Within HSE06, MgHfZn2 (110) (Fm-3m) (9.1 Å thick layer) is found to have an electron work function of 4.39 eV.
Within HSE06, Pd2Ni (100) (I4/mmm) (6.8 Å thick layer) is found to have an electron work function of 4.21 eV.